formula & symmetry & system & theory & remark & result \\
\hline
monoclinic As4OSe4Te & Cm & - & r2SCAN+rVV10 & doubtful: it includes the strain energy of another functional's geometry & formation energy -0.16 eV/atom \\
trigonal ordered W0.5Mo0.5S1.5Se0.5 & P3m1 & -3.6% uniaxial strain along [0001], other dimensions held & GFN1-xTB (tight binding) & - & energy relative to the unstrained cell 7.492 meV/atom; uniaxial stress, positive in tension -4.198 GPa \\